{"compound": "SrTlO6Br", "space_group": "P312", "system": "on the lattice of SrTlO6I", "method": "PBEsol", "elastic constant C33 [GPa]": 72.72, "elastic constant C44 [GPa]": 24.08, "Poisson's ratio (Hill average)": 0.301, "longitudinal speed of sound in a polycrystal [km/s]": 4.254, "transverse speed of sound in a polycrystal [km/s]": 2.270, "elastic Debye temperature [K]": 304.2}
{"compound": "CuVTe2", "space_group": "P21/m, monoclinic", "system": "parallel spins", "method": "HSE06", "calculated band gap [eV]": 0.00}